Simulation summary

Q: What does DFT-r2SCAN give for Sc4Pd5Al [P4/mmm]?
A: The width of hyperbolic range is 0.00 eV and the mean interband ε2 from 800 to 2500 nm is 19.

Task: estimate the DFT-r2SCAN result for La2Au3Zn4In [P-4m2].
Answer: width of hyperbolic range 0.00 eV and mean interband ε2 from 800 to 2500 nm 37

Q: What does DFT-r2SCAN give for Ca2IrIn8 [P4/mmm]?
A: The width of hyperbolic range is 0.00 eV and the mean interband ε2 from 800 to 2500 nm is 58.

Task: estimate the DFT-r2SCAN result for Nd3Zn11 [Immm].
Answer: width of hyperbolic range 0.00 eV and mean interband ε2 from 800 to 2500 nm 44

Task: estimate the DFT-r2SCAN result for Cu2Zn4Al [Cmmm].
Answer: width of hyperbolic range 0.00 eV and mean interband ε2 from 800 to 2500 nm 48

Q: What does DFT-r2SCAN give for LuPt2Si2 [P4/nmm]?
A: The width of hyperbolic range is 0.00 eV and the mean interband ε2 from 800 to 2500 nm is 19.

Q: What does DFT-r2SCAN give for Cu8Ga2Si [C2/m]?
A: The width of hyperbolic range is 0.00 eV and the mean interband ε2 from 800 to 2500 nm is 25.

Q: What does DFT-r2SCAN give for Ba3Zn4In2 [C2/m]?
A: The width of hyperbolic range is 0.00 eV and the mean interband ε2 from 800 to 2500 nm is 36.